InP in F-43m, ordered alloy with Mn on 1 of 8 In sites, neutral In7MnP8 cell of symmetry F-43m, in tension along [111], other stresses relaxed | RPBE (remark: not checked against measurements; earlier instabilities weren't tested) | ideal tensile strength σ_ideal at the first Cauchy stress maximum: 9.69 GPa | engineering tensile strain at peak stress: 16.3 % | relative change in ideal tensile strength (ITS) compared with the undoped material: 4.2 %
CuZn in Pm-3m, in tension along [111], other stresses relaxed | GGA-PBEsol (remark: the same calculation in r2SCAN missed its lab check; in r2SCAN an instability sets in before the peak) | ideal tensile strength σ_ideal at the first Cauchy stress maximum: 16.0 GPa
ruthenium in P63/mmc, ordered alloy formed by replacing 1 out of every 16 Ru atoms with Rh, neutral Ru15Rh cell of symmetry P-6m2, in tension along [0001], other stresses relaxed | RPBE (remark: not checked against measurements; earlier instabilities weren't tested; the pure host has one before its peak) | ideal tensile strength σ_ideal at the first Cauchy stress maximum: 36.1 GPa | engineering tensile strain at peak stress: 11.1 % | relative change in ideal tensile strength (ITS) compared with the undoped material: -9.3 %
defect-free fcc Cu, pulled normal to (513) at 0 K with the lateral lattice held and no shear, in its smallest cell, which allows no slip | GGA-PBEsol (remark: not checked against measurements) | theoretical tensile strength (peak normal stress): 23.3 GPa